Simulation summary

We ran r²SCANh on BrMg6RbSe6 (space group Imm2, no. 44) and found that its ΔHf is -1.54 eV per atom.
We ran HSE on Li8Sb2O9 (space group P-1) and found that its computed band-gap energy is 4.88 eV.
When LiLuO2 (space group Pnma) is calculated with r²SCAN, the calculated density is 7.62 g cm⁻³ and the cohesive energy of the solid is 6.08 eV per atom.
When Br5Cs2NbS (space group I4mm, no. 107) is calculated with GW (G0W0 from r²SCAN), the computed band-gap energy is 3.42 eV.
When PbTcO3 (space group Fd-3m) is calculated with r²SCAN, the ΔHf is -1.48 eV per atom.
We ran r²SCAN+rVV10 on Cs2BiCl6 (space group I4/mmm) and found that its computed band-gap energy is 0.00 eV.
We ran r²SCAN on La3EuO4Se2 (space group P3m1) (remark: the magnetic order is undecided) and found that its magnetization M is 0.60 Bohr magnetons per atom.
We ran r²SCAN+rVV10 on AgIRb2 (space group R-3m, no. 166) and found that its magnetization M is 0.00 Bohr magnetons per atom.